First-principles data

PBEsol on r2SCAN+rVV10 geometries gives a Pbcn Hf0.5Zr0.5O2 (001) slab in vacuum (8 cation layers) (indexed on a 5.0 × 5.7 × 5.2 Å cell, Hf and Zr in alternate planes, bare) (remark: not checked against measurements) an E_surf (mean of both faces) of 1.60 J/m^2, an energy with respect to the bulk monoclinic (P21/c) phase of 497.8 meV per cation, an E_rel of the parent crystal (reference: bulk monoclinic P21/c) of 146.6 meV per cation and an absolute electrostatic potential energy difference between the vacuum regions on either side of the slab of 0.00 eV. LDA on r2SCAN+rVV10 geometries gives an antipolar Pbca HfO2 (100) slab in vacuum (2 cation layers) (indexed on a 10.0 × 5.2 × 5.0 Å cell, bare) (remark: not checked against measurements) an E_surf (mean of both faces) of 2.00 J/m^2, an energy with respect to the bulk monoclinic (P21/c) phase of 1666.8 meV per cation, an E_rel of the parent crystal (reference: bulk monoclinic P21/c) of 28.9 meV per cation and an absolute electrostatic potential energy difference between the vacuum regions on either side of the slab of 0.00 eV. r2SCAN on r2SCAN+rVV10 geometries predicts that a slab model of the tetragonal ZrO2 (110) surface (P42/nmc, free-standing, 6 cation layers) (indexed on a 3.6 × 3.6 × 5.2 Å cell, with 2 HCl taken up on each face per 26 Å² cell) (remark: not checked against measurements; it may have no barrier to the lower form; only metastable) has an E_surf (mean of both faces, relative to the crystal and free HCl at 0 K) of 0.01 J/m^2, an E_form from bulk monoclinic P21/c and free molecular HCl at 0 K of 81.4 meV per cation and a [E(slab + n HCl) − E(bare slab) − n E(HCl)]/n of -1.542 eV. r2SCAN on r2SCAN+rVV10 geometries gives a suspended 8-cation-layer-thick TiO2 membrane cut parallel to the (112) plane of anatase (I41/amd) (bare) (remark: not checked against measurements) an E_surf (mean of both faces) of 0.99 J/m^2 and an absolute electrostatic potential energy difference between the vacuum regions on either side of the slab of 0.02 eV. r2SCAN+rVV10//rev-vdW-DF2 gives the (11-20) facet of VSi2 (P6222) (outer planes as cut: V2Si2/Si2/VSi2/V2Si4 at depths of 0.0/0.1/1.2/2.3 Å) (remark: not checked against measurements) an E_surf of 2.41 J/m^2.